Simulation summary

Calculations on TaNbAs2Se2 in C2/c with r2SCAN meta-GGA (remark: doubtful: the cell and its end members may not have kept one structure) yield a mixing energy relative to TaAsSe and NbAsSe in the Immm structure of -1.566 meV atom⁻¹.
Calculations on Ta3NbAs4Se4 in C2 with PET-OMat-S (machine-learned potential) (remark: doubtful: the cell and its end members may not have kept one structure) yield a mixing energy relative to TaAsSe and NbAsSe in the Immm structure of -0.628 meV atom⁻¹.